With r2SCAN+U, we obtain for Fe2RuO6 (P42/mnm) a maximum local moment m_max of 3.86 μ_B, a saturation magnetization of 0.00 T, a magnitude of the spin polarization at the Fermi level of 0.00 % and an energy of the lowest non-ferromagnetic order relative to the ferromagnetic state of -37 meV per magnetic atom. Calculations on Ni1 Pd6 Sb1 (Fm-3m, cubic) with r2SCAN yield a maximum local moment m_max of 1.28 μ_B, a saturation magnetization of 0.00 T, a magnitude of the spin polarization at the Fermi level of 0.00 % and an energy of the lowest non-ferromagnetic order relative to the ferromagnetic state of -6 meV per magnetic atom. Calculations on Ga2 Ni1 S5 Sc1 (P3m1, trigonal) with r2SCAN+rVV10 yield a maximum local moment m_max of 0.64 μ_B, a saturation magnetization of 0.00 T, a magnitude of the spin polarization at the Fermi level of 0.00 % and an energy of the lowest non-ferromagnetic order relative to the ferromagnetic state of -38 meV per magnetic atom. Calculations on H6 K2 Mn1 Na1 (Fm-3m, cubic) with r2SCAN (remark: the magnetic order is undecided) yield a maximum local moment m_max of 1.59 μ_B, a saturation magnetization of 0.18 T and an energy of the lowest non-ferromagnetic order relative to the ferromagnetic state of 0.0 meV per magnetic atom. Calculations on La1 N3 Yb2 (P63/mmc, hexagonal) with r2SCAN yield a maximum local moment m_max of 0.83 μ_B, a saturation magnetization of 0.00 T, a magnitude of the spin polarization at the Fermi level of 0.00 % and an energy of the lowest non-ferromagnetic order relative to the ferromagnetic state of -8 meV per magnetic atom. With r2SCAN, we obtain for V2Co3RhGa2 (Pn-3m) a maximum local moment m_max of 1.26 μ_B, a saturation magnetization of 0.47 T, a magnitude of the spin polarization at the Fermi level of 100 % and an energy of the lowest non-ferromagnetic order relative to the ferromagnetic state of 71 meV per magnetic atom. With r2SCAN+U+rVV10, we obtain for Bi2 Fe1 O6 Pd1 (P-1, triclinic) a maximum local moment m_max of 3.81 μ_B, a saturation magnetization of 0.00 T and an energy of the lowest non-ferromagnetic order relative to the ferromagnetic state of -34 meV per magnetic atom. Calculations on Ag1 Cr1 Zr2 (I4/mmm, tetragonal) with r2SCAN yield a maximum local moment m_max of 2.70 μ_B, a saturation magnetization of 0.00 T, a magnitude of the spin polarization at the Fermi level of 0.00 % and an energy of the lowest non-ferromagnetic order relative to the ferromagnetic state of -350 meV per magnetic atom. Calculations on RhIr2S5 (P-1) with r2SCAN+rVV10 (remark: the magnetic order is undecided) yield a maximum local moment m_max of 0.14 μ_B, a saturation magnetization of 0.00 T, a magnitude of the spin polarization at the Fermi level of 0.00 % and an energy of the lowest non-ferromagnetic order relative to the ferromagnetic state of 2.1 meV per magnetic atom. Calculations on Fe5 Nb2 Zr1 (R-3m, rhombohedral) with r2SCAN yield a maximum local moment m_max of 2.56 μ_B, a saturation magnetization of 1.05 T, a magnitude of the spin polarization at the Fermi level of 13 % and an energy of the lowest non-ferromagnetic order relative to the ferromagnetic state of 49.5 meV per magnetic atom. With r2SCAN, we obtain for Mo2 N3 Y1 (I-4m2, tetragonal) (remark: the magnetic order is undecided) a maximum local moment m_max of 0.09 μ_B, a saturation magnetization of 0.04 T, a magnitude of the spin polarization at the Fermi level of 10 % and an energy of the lowest non-ferromagnetic order relative to the ferromagnetic state of 1 meV per magnetic atom. With r2SCAN, we obtain for N6 Nb4 V1 (P6322, hexagonal) a maximum local moment m_max of 1.14 μ_B, a saturation magnetization of 0.11 T, a magnitude of the spin polarization at the Fermi level of 76 % and an energy of the lowest non-ferromagnetic order relative to the ferromagnetic state of 15 meV per magnetic atom.